| formula | symmetry | functional | result |
|---|---|---|---|
| Au2PuCsSb2 | P-3m1, #164 | r2SCAN+rVV10 | ωp 0.34 eV; Fermi-surface rms average of vF 1.80 ×10⁵ m/s; λ × ρ0 861 ×10⁻¹⁶ Ω m²; lowest Drude plasma frequency 0.16 eV; maximum plasma frequency 0.40 eV; best-axis ρλ 634 ×10⁻¹⁶ Ω m² |
| Pd6PtGa2 | Fmmm | r2SCAN | Pd 4d electron count per atom (filled states) 9.3; occupied Pd 4d band center relative to the Fermi level -2.78 eV; Pt 5d electron count per atom (filled states) 9.0; occupied Pt 5d band center relative to the Fermi level -2.97 eV; Ga 4s electron count per atom (filled states) 1.1; occupied Ga 4s band center relative to the Fermi level -7.27 eV |
| CaZr4Ru5 | P4/mmm | r2SCAN | CIELAB lightness L* 73; CIELAB red-green coordinate a* 5; yellowness (b*) -3; C*ab 5 |
| Ni4ZnB | Immm | r2SCAN | ε2^inter(0.5 eV) 121; ε2^inter(0.75 eV) 72; ε2^inter(1 eV) 51; ε2^inter(1.25 eV) 36; ε2^inter(1.5 eV) 25; ε2^inter(2 eV) 15 |
| Mg2NaKSi4O10F2 | C2/m, #12 | r2SCAN shifted to the HSE06 gap | n(0) 1.53; electronic part of the relative permittivity (εel) 2.33; optical constant n at 589 nm 1.53; birefringence in the long-wavelength limit 0.011; double refraction for 589 nm light 0.011; Abbe number 89 |
| PbBa2B6O12 | R-3, #148 | r2SCAN | V/N 13.4 Å^3/atom |
| MgFe2 | P63/mmc | r2SCAN | hyperbolic bandwidth 0.00 eV; mean interband ε″ (800–2500 nm) 33 |
| Pd9Au2Sn | P4/mmm | r2SCAN | bulk modulus B 174 GPa |